{"formula": "Ia-3 phase of In2O3 with bromine incorporated at 1.04% of its oxygen sites (4.8×10²⁰ dopants per cm³)", "case": "periodic array of neutral dopants, at the undoped r2SCAN lattice", "xc": "r²SCAN", "remark": "the same calculation in HSE06 missed its lab check", "change in the electron optical mass on including SOC (rigid bands of the undoped host filled with as many electrons) [%]": 0.0}
{"formula": "anatase TiO2 (I41/amd) with F on 1.56% of the O sites (9.1×10²⁰ cm⁻³)", "case": "periodic array of neutral dopants, at the undoped r2SCAN lattice", "xc": "r²SCAN", "remark": "the same calculation in HSE06 missed its lab check", "change in the electron optical mass on including SOC (rigid bands of the undoped host filled with as many electrons) [%]": 0.0}